Calculated properties

Within DFT-PBEsol, Zn4SSePo2 (I-42m) is found to have a second-order elastic constant C44 of 28.86 GPa, a maximum phonon frequency at Γ (simulation cell) of 267.7 cm^-1, a ν (Hill average) of 0.317, a polycrystalline P-wave velocity of 3.615 km/s, a polycrystalline shear wave velocity of 1.872 km/s and a θ_D from elastic constants of 211.9 K.
AlSiS3 (P-31m) was studied in Hartree-Fock, where its second-order elastic constant C44 equals 44.35 GPa, its maximum phonon frequency at Γ (simulation cell) equals 564.2 cm^-1, its ν (Hill average) equals 0.237, its polycrystalline P-wave velocity equals 7.816 km/s, its polycrystalline shear wave velocity equals 4.590 km/s and its θ_D from elastic constants equals 557.7 K.
Within MACE-MPA-0 (machine-learned potential), Zr3Ti3GaSb2 (P-62m) is found to have a second-order elastic constant C44 of 87.02 GPa, a ν (Hill average) of 0.277, a polycrystalline P-wave velocity of 5.434 km/s, a polycrystalline shear wave velocity of 3.016 km/s and a θ_D from elastic constants of 368.8 K.
Within PET-OMAD-S (machine-learned potential), Sc2HfIr2 (P-3m1) is found to have a second-order elastic constant C44 of 63.94 GPa, a ν (Hill average) of 0.333, a polycrystalline P-wave velocity of 4.337 km/s, a polycrystalline shear wave velocity of 2.169 km/s and a θ_D from elastic constants of 270.0 K.
Within MACE-MPA-0 (machine-learned potential), IrNi2Ge2Si (P4mm) is found to have a second-order elastic constant C44 of 39.58 GPa, a ν (Hill average) of 0.373, a polycrystalline P-wave velocity of 4.371 km/s, a polycrystalline shear wave velocity of 1.966 km/s and a θ_D from elastic constants of 274.7 K.
Mn2GaGe (I4mm) was studied in MACE-MPA-0 (machine-learned potential), where its second-order elastic constant C44 equals 71.55 GPa, its ν (Hill average) equals 0.249, its polycrystalline P-wave velocity equals 4.971 km/s, its polycrystalline shear wave velocity equals 2.874 km/s and its θ_D from elastic constants equals 397.1 K.
Within EAM (force field), TiTaCu (P4/nmm) is found to have a second-order elastic constant C44 of 70.37 GPa, a ν (Hill average) of 0.333, a polycrystalline P-wave velocity of 3.994 km/s, a polycrystalline shear wave velocity of 1.997 km/s and a θ_D from elastic constants of 263.8 K.
Within PET-OMAD-S (machine-learned potential), PdAuSn4 (P4/mmm) is found to have a second-order elastic constant C44 of 7.27 GPa and a ν (Hill average) of 0.436.
HfAg8 (I4/mmm) was studied in MACE-MPA-0 (machine-learned potential), where its second-order elastic constant C44 equals 44.77 GPa, its maximum phonon frequency at Γ (simulation cell) equals 137.9 cm^-1, its ν (Hill average) equals 0.365, its polycrystalline P-wave velocity equals 3.450 km/s, its polycrystalline shear wave velocity equals 1.588 km/s and its θ_D from elastic constants equals 202.2 K.
Within DFT-PBEsol, SrCaSi (P4/nmm) is found to have a second-order elastic constant C44 of 17.80 GPa, a ν (Hill average) of 0.252, a polycrystalline P-wave velocity of 4.662 km/s, a polycrystalline shear wave velocity of 2.683 km/s and a θ_D from elastic constants of 284.8 K.
Within PET-OMat-S (machine-learned potential), In3Ga2As2Sb3 (R3m) is found to have a second-order elastic constant C44 of 20.24 GPa, a ν (Hill average) of 0.274, an empirically estimated Vickers hardness of 3.474 GPa, a polycrystalline P-wave velocity of 3.724 km/s, a polycrystalline shear wave velocity of 2.079 km/s and a θ_D from elastic constants of 218.9 K.
MnGaSn (I4/mmm) was studied in DFT-r2SCAN (remark: doubtful), where its second-order elastic constant C44 equals 45.77 GPa, its ν (Hill average) equals 0.243, its polycrystalline P-wave velocity equals 3.954 km/s, its polycrystalline shear wave velocity equals 2.305 km/s and its θ_D from elastic constants equals 285.4 K.
Ca3Pd2Ag7 (R-3m) was studied in PET-OMat-S (machine-learned potential), where its second-order elastic constant C44 equals 18.70 GPa and its ν (Hill average) equals 0.353.
Within PET-MAD-S 1.6 (machine-learned potential), Ta3IrRh2 (P4/mmm) is found to have a second-order elastic constant C44 of 73.13 GPa, a ν (Hill average) of 0.360, a polycrystalline P-wave velocity of 4.330 km/s, a polycrystalline shear wave velocity of 2.026 km/s and a θ_D from elastic constants of 271.1 K.
Rb2PdH4 (I4/mmm) was studied in DFT-PBEsol, where its second-order elastic constant C44 equals 6.49 GPa, its ν (Hill average) equals 0.298, its polycrystalline P-wave velocity equals 2.678 km/s, its polycrystalline shear wave velocity equals 1.436 km/s and its θ_D from elastic constants equals 174.0 K.
Within EAM (force field), Ag4Al3 (R3) is found to have a second-order elastic constant C44 of 26.68 GPa, a ν (Hill average) of 0.372, a polycrystalline P-wave velocity of 4.511 km/s, a polycrystalline shear wave velocity of 2.036 km/s and a θ_D from elastic constants of 267.3 K.
Zr2TiNb2N5 (I4mm) was studied in SevenNet-0 (machine-learned potential), where its second-order elastic constant C44 equals 65.91 GPa, its ν (Hill average) equals 0.354, its polycrystalline P-wave velocity equals 7.746 km/s, its polycrystalline shear wave velocity equals 3.680 km/s and its θ_D from elastic constants equals 547.8 K.
Within PET-MAD-S 1.6 (machine-learned potential), Zr3In4 (P4/mbm) is found to have a second-order elastic constant C44 of 41.79 GPa, a maximum phonon frequency at Γ (simulation cell) of 218.4 cm^-1, a ν (Hill average) of 0.266, a polycrystalline P-wave velocity of 4.406 km/s, a polycrystalline shear wave velocity of 2.486 km/s and a θ_D from elastic constants of 287.2 K.
Zr2Al (Cmcm) was studied in MACE-MPA-0 (machine-learned potential), where its second-order elastic constant C44 equals 53.93 GPa, its ν (Hill average) equals 0.283, its polycrystalline P-wave velocity equals 5.584 km/s, its polycrystalline shear wave velocity equals 3.070 km/s and its θ_D from elastic constants equals 372.7 K.
Within DFT-PBEsol, MgLaCuZn (F-43m) is found to have a second-order elastic constant C44 of 25.66 GPa, a ν (Hill average) of 0.320, a polycrystalline P-wave velocity of 4.059 km/s, a polycrystalline shear wave velocity of 2.088 km/s and a θ_D from elastic constants of 254.9 K.
CdZn2HgTe4 (I-4) was studied in SevenNet-l3i5 (machine-learned potential), where its second-order elastic constant C44 equals 22.50 GPa, its ν (Hill average) equals 0.326, its polycrystalline P-wave velocity equals 3.134 km/s, its polycrystalline shear wave velocity equals 1.592 km/s and its θ_D from elastic constants equals 165.8 K.
Ga2PbBr6 (R3) was studied in DFT (LDA), where its second-order elastic constant C44 equals 8.85 GPa and its ν (Hill average) equals 0.326.
Within PET-OMat-S (machine-learned potential), Cs2KI3 (P-3m1) is found to have a second-order elastic constant C44 of 6.78 GPa, a ν (Hill average) of 0.288, a polycrystalline P-wave velocity of 2.065 km/s, a polycrystalline shear wave velocity of 1.128 km/s and a θ_D from elastic constants of 98.08 K.
Within MEAM (force field), Mn3Fe5 (R-3m) (remark: not the ground state) is found to have a second-order elastic constant C44 of 33.55 GPa, a ν (Hill average) of 0.380, a polycrystalline P-wave velocity of 5.260 km/s, a polycrystalline shear wave velocity of 2.311 km/s and a θ_D from elastic constants of 339.0 K.